Computed values

When rhombohedral TiBiFe₂O₆ in R3, no. 146 (biaxial ε_∥ = +3%, (0001) plane) is calculated with PBEsol, the strain along the (0001) plane normal is -3.755 %.
When Ga2PAs in P3m1 (+2.4% biaxial strain in the (0001) plane) is calculated with PBEsol, the strain along the (0001) plane normal is -0.849 %.
We ran rev-vdW-DF2 on trigonal ScGe₂SbTe₅ in P3m1, no. 156 (biaxial ε_∥ = -3%, (0001) plane) and found that its strain along the (0001) plane normal is 2.408 %.
We ran rev-vdW-DF2 on NbMo2ReS8 in P3m1 (+3% biaxial strain in the (0001) plane) and found that its strain along the (0001) plane normal is -0.833 %.
When 8H-ZnS in P63mc (+2% biaxial strain in the (0001) plane) is calculated with PBEsol, the strain along the (0001) plane normal is -1.259 %.
We ran PBE on rhombohedral PtNi₃Si₄ in R3, no. 146 (biaxial ε_∥ = -3%, (0001) plane) and found that its strain along the (0001) plane normal is 4.000 %.
When trigonal MgZnSSe in P3m1, no. 156 (biaxial ε_∥ = +2%, (0001) plane) is calculated with PBE, the strain along the (0001) plane normal is -1.397 %.
When trigonal HfSnSSe₃ in P3m1, no. 156 (biaxial ε_∥ = -1%, (0001) plane) is calculated with r²SCAN+D3(BJ), the strain along the (0001) plane normal is 0.584 %.
We ran PBEsol on rhombohedral Hf₄WC₅ in R3̄m, no. 166 (biaxial ε_∥ = -0.5%, (0001) plane) and found that its strain along the (0001) plane normal is 0.312 %.
When hexagonal MoNbS₄ in P6̄m2, no. 187 (biaxial ε_∥ = +1.2%, (0001) plane) is calculated with PBE+D3(BJ), the strain along the (0001) plane normal is -0.262 %.
We ran r2SCAN on trigonal Ru₂PtAg in P3m1, no. 156 (biaxial ε_∥ = -3%, (0001) plane) and found that its strain along the (0001) plane normal is 2.413 %.
We ran PBE+D3(BJ) on rhombohedral BiSbTe₃ in R3m, no. 160 (biaxial ε_∥ = -1.5%, (0001) plane) and found that its strain along the (0001) plane normal is 1.641 %.
We ran PBE+D3(BJ) on hexagonal Ga₂TeS in P6̄m2, no. 187 (biaxial ε_∥ = -1.5%, (0001) plane) and found that its strain along the (0001) plane normal is 0.844 %.
When hexagonal MgMn₆Sn₆ in P6/mmm, no. 191 (biaxial ε_∥ = -1.5%, (0001) plane) is calculated with PBEsol, the strain along the (0001) plane normal is 0.746 %.
We ran PBEsol on rhombohedral Bi₂RuFeO₆ in R3, no. 146 (biaxial ε_∥ = -0.5%, (0001) plane) and found that its strain along the (0001) plane normal is 0.933 %.
When TaMnB4 in R3m (+1% biaxial strain in the (0001) plane) is calculated with PBEsol, the strain along the (0001) plane normal is -0.526 %.
We ran r2SCAN on trigonal In₅AlP₄As₂ in P3m1, no. 156 (biaxial ε_∥ = -1%, (0001) plane) and found that its strain along the (0001) plane normal is 0.501 %.
When rhombohedral Bi₂TeI in R3̄m, no. 166 (biaxial ε_∥ = -0.75%, (0001) plane) is calculated with PBE+D3(BJ), the strain along the (0001) plane normal is 0.992 %.
When trigonal NbWS₃Te in P3m1, no. 156 (biaxial ε_∥ = -1.6%, (0001) plane) is calculated with PBE+D3(BJ), the strain along the (0001) plane normal is 0.453 %.
When PtVSi in P63/mmc (-1.5% biaxial strain in the (0001) plane) is calculated with PBEsol, the strain along the (0001) plane normal is 1.529 %.
When MgO in R-3m (+0.5% biaxial strain in the (0001) plane) is calculated with PBEsol, the strain along the (0001) plane normal is -0.134 %.
We ran PBEsol on PbSnSbCl in R3m (+1% biaxial strain in the (0001) plane) and found that its strain along the (0001) plane normal is -1.440 %.
When CuPt-ordered InAlP₂ (biaxial ε_∥ = -1.5%, (0001) plane) is calculated with PBE, the strain along the (0001) plane normal is 0.820 %.
We ran r2SCAN on trigonal Au₃Cu₅Sb₈ in P3̄m1, no. 164 (biaxial ε_∥ = +2%, (0001) plane) and found that its strain along the (0001) plane normal is -1.732 %.
We ran PBE on trigonal InGaAlN₃ in P3m1, no. 156 (biaxial ε_∥ = -2.25%, (0001) plane) and found that its strain along the (0001) plane normal is 1.038 %.
We ran PBE+D3(BJ) on rhombohedral nickel dibromide in R3̄m, no. 166 (biaxial ε_∥ = +0.8%, (0001) plane) and found that its strain along the (0001) plane normal is -0.508 %.
We ran PBE on MoP in P-6m2 (+2.4% biaxial strain in the (0001) plane) and found that its strain along the (0001) plane normal is -1.408 %.
We ran rVV10 on rhombohedral GeSb₂S₂Te₂ in R3m, no. 160 (biaxial ε_∥ = +2%, (0001) plane) and found that its strain along the (0001) plane normal is -2.166 %.
We ran PBE on rhombohedral In₂AlGaO₆ in R3, no. 146 (biaxial ε_∥ = +1.2%, (0001) plane) and found that its strain along the (0001) plane normal is -0.959 %.
When GeBi2Sb2Se7 in P3m1 (+0.5% biaxial strain in the (0001) plane) is calculated with rVV10, the strain along the (0001) plane normal is -0.550 %.
When 4H-strontium manganite in P6₃/mmc, no. 194 (biaxial ε_∥ = -1.5%, (0001) plane) is calculated with PBE (remark: not the ground state), the strain along the (0001) plane normal is 0.756 %.
We ran PBEsol on InGaO₃ II (biaxial ε_∥ = -2%, (0001) plane) and found that its strain along the (0001) plane normal is 1.889 %.